Computed values

compound	case	method	remark	result
aqueous-phase reaction of the OH⁻ anion with the cyclic silicon nitride cluster Si(OH)$_2$NH(SiH$_2$NH)$_3$ that breaks the Si–N bond of Si(OH)$_2$-NH	associative pathway, 3 additional explicit waters, etchant concentration 1 mol/L	ωB97M-V/C-PCM//B3LYP-D4	this method missed its lab check	free energy of the pre-reaction complex with respect to the isolated reactants at 25 °C -8.8 kJ/mol; free energy of TS1 (Si–O formation with H transfer) relative to the isolated reactants at 25 °C 44.9 kJ/mol; ΔG of the first intermediate (adduct) vs. separated reactants at 25 °C -0.8 kJ/mol; Gibbs free energy of the second intermediate (adduct) relative to the separated reactants at 25 °C 58.5 kJ/mol; G$_{rel}$ of the product complex (25 °C, reference: infinitely separated reactants) -33.8 kJ/mol
aqueous Si(OH)$_3$-OSi(OH)$_3$ + H$_2$F$_3$⁻ reaction (Si–O cleavage, SiO$_2$ cluster model)	associative pathway, 3 additional explicit waters, etchant concentration 1 mol/L	ωB97M-V/SMD//B3LYP-D4	this method missed its lab check	free energy of the pre-reaction complex with respect to the isolated reactants at 25 °C -3.8 kJ/mol; Gibbs free energy change at 25 °C from the separated reactants to transition state 1 (Si-F bond-forming step) 29.8 kJ/mol; ΔG$_{IM}$ relative to the sum of the isolated reactants (adduct intermediate, T = 25 °C) 17.8 kJ/mol; G(TS2) − G(separated reactants) for Si–O bond breaking with H transfer at 25 °C 32.0 kJ/mol; G$_{rel}$ of the product complex (25 °C, reference: infinitely separated reactants) -16.1 kJ/mol
HF-mediated hydrolytic cleavage of the Si–Si bond of the silicon model cluster Si(SiH$_3$)F$_2$-SiH$_3$ in water	associative pathway, 3 additional explicit waters, etchant concentration 1 mol/L	PBE0-D3(BJ)/SMD//B3LYP-D4	this method missed its lab check	free energy of the pre-reaction complex with respect to the isolated reactants at 25 °C 33.9 kJ/mol; free energy of TS1 (Si–O formation with H transfer) relative to the isolated reactants at 25 °C 55.4 kJ/mol; ΔG of the first intermediate (adduct) vs. separated reactants at 25 °C 41.7 kJ/mol; free energy of the second transition state (Si–Si bond breaking) with respect to the isolated reactants at 25 °C 95.4 kJ/mol; ΔG(IM2) relative to isolated reactants (bond cleaved, new group on central atom, T = 25 °C) 76.9 kJ/mol; G(TS3, 4 H transfers) − ΣG(isolated reactants) at 25 °C 77.0 kJ/mol
Ge-H bond cleavage in Ge(SiH$_3$)$_2$F-H (SiGe cluster model) by aqueous OH⁻	associative pathway, 3 additional explicit waters, etchant concentration 1 mol/L	r2SCAN-D4/SMD//B3LYP-D4	this method missed its lab check	free energy of the pre-reaction complex with respect to the isolated reactants at 25 °C 26.0 kJ/mol; ΔG$_{IM}$ relative to the sum of the isolated reactants (adduct intermediate, T = 25 °C) -8.1 kJ/mol; G(TS2) − G(separated reactants) for Ge–H cleavage with 2 H transfers at 25 °C 72.8 kJ/mol; G$_{rel}$ of the product complex (25 °C, reference: infinitely separated reactants) -22.9 kJ/mol